Simulation summary

wurtzite aluminum nitride, calcium atom occupying an aluminum lattice site paired with a calcium atom occupying an aluminum lattice site, charge -1, spin 1/2, about Cs symmetry, nucleus: Al with 4 N at 1.87 to 1.90 Å, 4.5 Å from the atom with the most spin, mean of 2 alike
functional: PBEsol on HSE06 geometries
remark: the isotropic part lacks core polarization
a_iso(²⁷Al): 0.92 MHz
²⁷Al anisotropic hyperfine constant b (A∥ = a + 2b): 1.58 MHz

α-alumina, hafnium atom occupying an aluminum lattice site paired with an aluminum monovacancy, charge -1, spin 1/2, about C1 symmetry, nucleus: Al with 6 O at 1.83 to 1.96 Å, 1.87 Å from the atom with the most spin
functional: HSE06
remark: the isotropic part lacks core polarization
a_iso(²⁷Al): -24.4 MHz
²⁷Al anisotropic hyperfine constant b (A∥ = a + 2b): 1.25 MHz